DFT results

W5Mo (P-3m1, trigonal); DFT-HSE06; volume: 15.8 Å³/atom
AcAgOS (P4/nmm, tetragonal); DFT-PBEsol; bulk modulus: 80 GPa
BaPdO3 (P6_3mc, hexagonal); QSGW; theoretical band gap: 4.06 eV
CuInSn (P4_2/mmc, tetragonal); DFT-r2SCAN; volume: 21.3 Å³/atom
AlB3Sb4 (Cm, monoclinic); DFT-PBEsol; formation energy: 0.38 eV/atom
YScSbAsO8 (I-4m2, tetragonal); DFT-HSE06; formation energy: -2.33 eV/atom
VPd2Au (P4/mmm, tetragonal), +1.5% uniaxial strain along [100], other dimensions held; TM; density of states within about 0.2 eV of the Fermi level: 0.880 states/eV per atom; mean Fermi velocity: 4.073 10⁵ m/s; energy relative to the unstrained cell: 3.457 meV/atom; uniaxial stress, positive in tension: 4.516 GPa
Mg4SSe2Te (R3m, rhombohedral); DFT-PBEsol; lowest optical phonon at the zone centre (negative if imaginary): 31.80 cm⁻¹; mean electronic relative permittivity: 4.925; long-wavelength refractive index (mean over directions): 2.219
Na2RhO2F (P-3m1, trigonal); DFT-HSE06; theoretical band gap: 3.46 eV
Cd2InPN4 (Pmn2_1, orthorhombic); PBEsol+D3(BJ) (remark: doubtful: it includes the strain energy of another functional's geometry); formation energy: -0.22 eV/atom
Pb2CdSnS4 (R3m, rhombohedral); DFT-PBEsol; lowest optical phonon at the zone centre (negative if imaginary): 44.01 cm⁻¹
TaNi5 (P-62m, hexagonal), -4.5% uniaxial strain along [0001]; DFT-HSE06; lowest optical phonon at the zone centre (negative if imaginary): 146.2 cm⁻¹
BaPt2Zn2 (I4/mmm, tetragonal), at 3 GPa; HISS; density of states within about 0.2 eV of the Fermi level: 0.255 states/eV per atom
VAg2 (P6/mmm, hexagonal); SevenNet-0 (machine-learned potential) (remark: not the ground state); shear modulus (Hill average): 36.55 GPa; Young's modulus (Hill average): 99.79 GPa; elastic constant C11: 198.4 GPa; elastic constant C12: 114.9 GPa; elastic constant C13: 44.24 GPa; elastic constant C33: 309.8 GPa
La2Au (P-3m1, trigonal), on the lattice of La2Ir; DFT-HSE06; lowest optical phonon at the zone centre (negative if imaginary): 25.29 cm⁻¹
RuB2-type osmium diboride, -1% biaxial strain in the (001) plane; AM05; density of states within about 0.2 eV of the Fermi level: 0.199 states/eV per atom; energy relative to the unstrained cell: 4.190 meV/atom; mean in-plane stress, positive in tension: -7.427 GPa
Rh2CuTi3 (Cmmm, orthorhombic); DFT-HSE06; lowest optical phonon at the zone centre (negative if imaginary): -61.47 cm⁻¹
GdPd2In (Fm-3m, cubic), +2% biaxial strain in the (001) plane; BEEF-vdW; density of states within about 0.2 eV of the Fermi level: 0.669 states/eV per atom; mean Fermi velocity: 5.484 10⁵ m/s; spin polarisation near the Fermi level: -6.51 %; largest spin moment on one atom: 6.788 μB; energy relative to the unstrained cell: 4.895 meV/atom; mean in-plane stress, positive in tension: 2.025 GPa
Sc3GaN4 (C2/m), on the lattice of Sc3InN4; DFT-r2SCAN; mean distance to the nearest neighbour: 2.249 Å; mean distance from the Ga site to its 6 nearest neighbours: 2.251 Å
Cs2Al2As2S (C2/m, monoclinic), at 2 GPa; DFT-PBEsol; lowest optical phonon at the zone centre (negative if imaginary): 51.68 cm⁻¹
LuScGe2O7 (C2); DFT-PBEsol; elastic Debye temperature: 418.5 K
Mo2CuAl (I4/mmm, tetragonal), on the lattice of V2CuAl; AM05; density of states within about 0.2 eV of the Fermi level: 0.493 states/eV per atom; mean Fermi velocity: 5.619 10⁵ m/s
Au5GaSb (P4/mmm, tetragonal); vdW-DF2; theoretical band gap: 0.00 eV
CsK2Ag3C6 (C2/m, monoclinic); DFT-HSE06; theoretical band gap: 3.57 eV
Ba3SrZn2As2Sb2 (Pm); DFT-PBEsol; volume: 32.7 Å³/atom
TiMoN2 (P-6, hexagonal); DFT-PBEsol; elastic constant C33: 655.0 GPa; elastic constant C44: 165.4 GPa; Poisson's ratio (Hill average): 0.264; longitudinal speed of sound in a polycrystal: 8.666 km/s; transverse speed of sound in a polycrystal: 4.907 km/s; elastic Debye temperature: 748.0 K
Zr2CO (R-3m), -1% uniaxial strain along [0001]; OFR2; density of states within about 0.2 eV of the Fermi level: 0.298 states/eV per atom; mean Fermi velocity: 6.813 10⁵ m/s; energy relative to the unstrained cell: 1.054 meV/atom; uniaxial stress, positive in tension: -2.471 GPa
Ba2Ca2SiGeTe8 (Pm, monoclinic); DFT-PBEsol; volume: 33.6 Å³/atom
SrAuSn (P4/nmm, tetragonal); DFT-PBEsol; density of states within about 0.2 eV of the Fermi level: 0.575 states/eV per atom; shear modulus (Hill average): 19.33 GPa; Young's modulus (Hill average): 50.86 GPa; elastic constant C11: 80.44 GPa; elastic constant C12: 20.36 GPa; elastic constant C13: 34.48 GPa
KCuO (Cmcm); r²SCAN+D3(BJ)-ATM (remark: without LO-TO splitting); highest zone-center phonon: 633 cm-1
V3MoSi2 (Fmm2, orthorhombic), on the lattice of Ta3MoSi2; DFT-r2SCAN (remark: doubtful); electron-phonon coupling constant λ: 1.174; electrons' mean free path at 300 K: 1.007 nm
Ag2Ni3Sn2 (R-3m, rhombohedral); MACE-MPA-0 (machine-learned potential); elastic constant C44: 20.35 GPa; Poisson's ratio (Hill average): 0.364; longitudinal speed of sound in a polycrystal: 3.870 km/s; transverse speed of sound in a polycrystal: 1.791 km/s; elastic Debye temperature: 236.9 K